DFT results

Formula, Space group, Functional, E_f [eV/atom]
RbTlB2Br8, No. 148, r2SCAN+rVV10, -0.9
Na2GaPaS5, No. 36, r2SCAN+rVV10, -1.4
Ag3CrSe4, No. 215, r2SCAN+rVV10, -0.1
Ho2SiI2, R-3m, r2SCAN+rVV10, -1.3
PrCoSb2, No. 129, r2SCAN, -0.7
CeCoH5, Cmcm, r2SCAN, -0.5
CuSc2SbO6, No. 146, r2SCAN, -2.5
Ac2PaPuN6, No. 14, r2SCAN, -1.5
HfRh3B, No. 221, r2SCAN, -0.8
Cs2Hg2Te2S, No. 12, r2SCAN+rVV10, -0.8
AuGa, No. 140, r2SCAN, -0.2
PaMnH5, No. 71, r2SCAN, -0.3
Sc5PtZn4, No. 123, r2SCAN, -0.6
Zr3Au5, No. 123, r2SCAN, -0.6
La2O2(SeO3), No. 7, r2SCAN, -2.7
Tl2Cu2AuBr6, No. 2, r2SCAN+rVV10, -0.5